pristine Ru(0001), reaction Ta(NMe2)5 → Ta(NMe2)4* + NMe2* (Ta(NMe2)5 = pentakis(dimethylamido)tantalum), 1.01 nm² supercell, gas pressure 10 Pa; transition-state theory on optB88-vdW//r2SCAN+rVV10 (remark: r2SCAN+rVV10 missed its lab check on sticking probabilities; crowded by its periodic images); base-10 logarithm of the per-site net rate in s⁻¹ at 150 °C, assuming no competing reactions 4.1; base-10 logarithm of the per-site net rate in s⁻¹ at 250 °C, assuming no competing reactions 4.1; base-10 logarithm of the per-site net rate in s⁻¹ at 350 °C, assuming no competing reactions 2.0; base-10 logarithm of the per-site net rate in s⁻¹ at 450 °C, assuming no competing reactions -0.8
amorphous SiO2 surface with an OH density of 4.1 nm⁻², reaction O-H* + AlMe2(OiPr) → O-AlMe2* + iPrOH (AlMe2(OiPr) = isopropoxodimethylaluminium) at a full inhibitor layer of bis(dimethylamino)dimethylsilane (bound by SiMe2(NMe2)2 + H* → SiC4H12N* + C2H7N; 2.1 per nm²), less one molecule per cell,, 1.45 nm² supercell, gas pressure 10 Pa; transition-state theory on r2SCAN+rVV10 (remark: not checked against measurements; one patch of a glass that a learned potential made; the reference layer relaxed to a lower form; the slab has a lower form; with estimated vibrations); base-10 logarithm of the per-site net rate in s⁻¹ at 150 °C, assuming no competing reactions 1.2; base-10 logarithm of the per-site net rate in s⁻¹ at 250 °C, assuming no competing reactions 3.8; base-10 logarithm of the per-site net rate in s⁻¹ at 350 °C, assuming no competing reactions 3.6
amorphous HfO2 surface with an OH density of 6.7 nm⁻², reaction O-H* + HfCp(NMe2)3 → O-Hf(C5H5)(NMe2)2* + HNMe2 (HfCp(NMe2)3 = (cyclopentadienyl)tris(dimethylamido)hafnium) at a full inhibitor layer of butanoic acid (bound by nPrCOOH + OH* → C4H7O2* + H2O; 5.0 per nm²), 1.19 nm² supercell, gas pressure 10 Pa; transition-state theory on HSE06-D3(BJ)//r2SCAN+rVV10 (remark: not checked against measurements; from a constrained structure, not a true saddle; one patch of a glass that a learned potential made; the final products' energy is unknown; with estimated vibrations); base-10 logarithm of the per-site net rate in s⁻¹ at 150 °C, assuming no competing reactions -105.0; base-10 logarithm of the per-site net rate in s⁻¹ at 250 °C, assuming no competing reactions -86.3; base-10 logarithm of the per-site net rate in s⁻¹ at 350 °C, assuming no competing reactions -73.6
pristine W(110), reaction HfCl4 → HfCl3* + Cl* at a full inhibitor layer of butanoic acid (bound by nPrCOOH → C4H7O* + O* + ½ H2; 4.0 per nm²), 1.48 nm² supercell, gas pressure 10 Pa; transition-state theory on rev-vdW-DF2//r2SCAN+rVV10 (remark: not checked against measurements; a lower path may exist; from a constrained structure, not a true saddle; the inhibitors move aside, over an unknown barrier; the product can fall back, so it assumes a further step that takes 1 s; the top may be a constrained point on the way into the layer; with estimated vibrations); base-10 logarithm of the per-site net rate in s⁻¹ at 150 °C, assuming no competing reactions -7.0; base-10 logarithm of the per-site net rate in s⁻¹ at 250 °C, assuming no competing reactions -8.3; base-10 logarithm of the per-site net rate in s⁻¹ at 350 °C, assuming no competing reactions -9.2
pristine Cu(111), reaction HfCl4 → HfCl3* + Cl* at a full inhibitor layer of ethanol (bound by EtOH → C2H5O* + ½ H2; 4.7 per nm²), less one molecule per cell,, 1.48 nm² supercell, gas pressure 10 Pa; transition-state theory on rev-vdW-DF2//r2SCAN+rVV10 (remark: not checked against measurements; includes a rearrangement of the surface; the inhibitors move aside, over an unknown barrier; the product can fall back, so it assumes a further step that takes 1 s; with estimated vibrations); base-10 logarithm of the per-site net rate in s⁻¹ at 150 °C, assuming no competing reactions -3.6; base-10 logarithm of the per-site net rate in s⁻¹ at 250 °C, assuming no competing reactions -2.7; base-10 logarithm of the per-site net rate in s⁻¹ at 350 °C, assuming no competing reactions -2.1
amorphous Al2O3 surface with an OH density of 7.2 nm⁻², reaction [C5HF6O2]* + MoCl5 → Cl* + [C5HF6O2]MoCl4 at a full inhibitor layer of hexafluoroacetylacetone (enol) (bound by Hhfac + OH* → C5HO2F6* + H2O; 2.7 per nm²), less one molecule per cell,, 1.11 nm² supercell, gas pressure 10 Pa; transition-state theory on rev-vdW-DF2//r2SCAN+rVV10 (remark: not checked against measurements; from a constrained structure, not a true saddle; one patch of a glass that a learned potential made; the separated products may be too high; the slab has a lower form; the true top may be higher; with estimated vibrations); base-10 logarithm of the per-site net rate in s⁻¹ at 250 °C, assuming no competing reactions -7.5; base-10 logarithm of the per-site net rate in s⁻¹ at 400 °C, assuming no competing reactions -6.1; base-10 logarithm of the per-site net rate in s⁻¹ at 550 °C, assuming no competing reactions -5.2
a-Si3N4 with 4.3 NH2/nm² and 4.3 NH/nm², reaction [C4H8O]* + Ru(PhEt)(Et-chd) → [C4H8O]Ru(PhEt)* + Et-chd (Ru(PhEt)(Et-chd) = (1-ethyl-1,4-cyclohexadiene)(ethylbenzene)ruthenium) at a full inhibitor layer of butanal (bound by butanal → C4H8O*; 0.9 per nm²), 1.16 nm² supercell, gas pressure 10 Pa; transition-state theory on rev-vdW-DF2//r2SCAN+rVV10 (remark: not checked against measurements; a spectator ligand has slipped on or left its metal; from a constrained structure, not a true saddle; its edge-sharing tetrahedra may be unusually reactive; one patch of a glass that a learned potential made; the constraint may raise the top; the slab has a lower form; with estimated vibrations); base-10 logarithm of the per-site net rate in s⁻¹ at 150 °C, assuming no competing reactions -33.1; base-10 logarithm of the per-site net rate in s⁻¹ at 250 °C, assuming no competing reactions -26.7; base-10 logarithm of the per-site net rate in s⁻¹ at 350 °C, assuming no competing reactions -22.4
bare TiN(100), reaction WF6 → WF6* (between the inhibitors) at a full inhibitor layer of acetylacetone (enol) (bound by Hacac → C5H7O2* + ½ H2; 3.4 per nm²), less one molecule per cell,, 1.78 nm² cell, gas at 10 Pa; transition-state theory on r2SCAN+rVV10 (remark: not checked against measurements; from a constrained structure, not a true saddle; its electronic state is in doubt; the adsorbed precursor is ionized, so this holds only at about one per cell; the product can fall back, so it assumes a further step that takes 1 s; the top may be a constrained point on the way into the layer; with estimated vibrations); base-10 logarithm of the per-site net rate in s⁻¹ at 250 °C, assuming no competing reactions 4.1; base-10 logarithm of the per-site net rate in s⁻¹ at 400 °C, assuming no competing reactions 4.1; base-10 logarithm of the per-site net rate in s⁻¹ at 550 °C, assuming no competing reactions 3.2